Simulation summary

Calculations on the reaction of HF2⁻(aq) with the low-k SiOCH model cluster SiF3-CH3 that cleaves the Si–C bond (1 further explicit water, etchant at 1 mol/L, associative path) with LC-ωPBE-D3(BJ)/SMD//B3LYP-D4 (remark: this method missed its lab check; the change with temperature is unreliable; B3LYP-D4 and ωB97M-V disagree, so the saddle may be misplaced; with so few waters the separated reactants lie too high, so the etchant seems too reactive) yield a base-10 logarithm of the per-bond Eyring rate in s⁻¹ at 80 °C and an etchant concentration of 1 mol L⁻¹ of -8.2.

Calculations on the aqueous cleavage of the Si-Si bond of SiH2(OH)-SiH2PH2 (a cluster model of phosphorus-doped silicon) by OH⁻ (with 3 extra explicit water molecules and 1 M etchant, via an associative route) with DLPNO-CCSD(T)/CBS//B3LYP-D4 plus ωB97M-V/SMD solvation (remark: this method missed its lab check; the change with temperature is unreliable) yield a base-10 logarithm of the per-bond Eyring rate in s⁻¹ at 80 °C and an etchant concentration of 1 mol L⁻¹ of 3.6.

With r²SCAN-D4/SMD//B3LYP-D4, we obtain for Si–Ge bond cleavage in SiH2(GeH3)-GeH3 (SiGe cluster model) by HF2⁻ and NH4⁺ in aqueous solution (associative mechanism, 3 additional explicit waters, preformed etchant complex at 1 mol/L) (remark: this method missed its lab check; the change with temperature is unreliable; rough, as its top isn't a saddle; ωB97M-V's barriers for Ge and SiGe are far above those from measured etch rates) a log10 of the Eyring rate constant per bond (s⁻¹) at 80 °C and 1 M preassociated etchant of -1.3.

Calculations on OH⁻-mediated B–N bond scission in the SiBN model cluster B(OH)2-NHSiH3 in water (with 3 extra explicit water molecules and 1 M etchant, via an associative route) with ωB97M-V/C-PCM//B3LYP-D4 (remark: this method missed its lab check; the change with temperature is unreliable) yield a base-10 logarithm of the per-bond Eyring rate in s⁻¹ at 80 °C and an etchant concentration of 1 mol L⁻¹ of 3.0.